Simulation summary

atomic H on Cp-precovered Mo(110) (2.3 Cp/nm²), A = 1.75 nm² by rev-vdW-DF2 -> nearest-neighbour H_ads–Mo_surf distance 1.93 Å